Calculated properties

Task: estimate the DFT-r2SCAN result for Ca$_{2}$Cu$_{6}$Ge$_{5}$ [I4/mmm].
Answer: modulus of rigidity 37.3 GPa, elastic modulus (E) 98.7 GPa, Poisson ratio 0.32, volumetric mass density 6.33 g/cm³, B 93.1 GPa and universal anisotropy index (5G_V/G$_{R}$ + K$_{V}$/K$_{R}$ − 6) 0.44

Q: What does r2SCAN+rVV10 give for CrGeSe$_{3}$ [R$\bar{3}$]?
A: The modulus of rigidity is 22.7 GPa, the elastic modulus (E) is 56.8 GPa, the Poisson ratio is 0.25, the volumetric mass density is 5.34 g/cm³, the B is 29.8 GPa and the universal anisotropy index (5G_V/G$_{R}$ + K$_{V}$/K$_{R}$ − 6) is 4.9.

Task: estimate the r2SCAN+rVV10 result for Cs3Al2P3 [P21/m].
Answer: modulus of rigidity 17.0 GPa, elastic modulus (E) 42.3 GPa, Poisson ratio 0.24, volumetric mass density 3.87 g/cm³, B 27.7 GPa and universal anisotropy index (5G_V/G$_{R}$ + K$_{V}$/K$_{R}$ − 6) 0.79

Q: What does DFT-r2SCAN give for CoIr$_{2}$La$_{6}$Rh [R3]?
A: The modulus of rigidity is 17.6 GPa, the elastic modulus (E) is 47.4 GPa, the Poisson ratio is 0.35, the volumetric mass density is 7.89 g/cm³, the B is 52.9 GPa and the universal anisotropy index (5G_V/G$_{R}$ + K$_{V}$/K$_{R}$ − 6) is 0.08.